Th₃In₅ in Cmcm, no. 63 by PBE, from the Fermi surface -> mean plasma frequency 2.44 eV
Li₂AgGe in R3̄m, no. 166 by r2SCAN+rVV10 -> net magnetic moment 0.0 μB per atom
KAcO₂ in P6₃/mmc, no. 194 by r2SCAN -> density 6.09 g/cm³, energy above competing phases 14 meV/atom, cohesive energy 5.28 eV/atom
Rb₃Tl₂Cl₅ in P4/mmm, no. 123 by r2SCAN+rVV10 -> density 4.91 g/cm³, energy above competing phases 3 meV/atom, cohesive energy 3.23 eV/atom
Sr₇Ge₂Te₂S₇ in Pmn2₁, no. 31 by r2SCAN -> volume 28 Å³ per atom
CsClF2 in P4/mmm by r2SCAN+rVV10 -> volume 25 Å³ per atom
Te₂IBr in C2/m, no. 12 by HSE06+D3 -> formation energy -0.1 eV per atom
CdBeSi₂O₆ in C222, no. 21 by r2SCAN -> static dielectric constant 6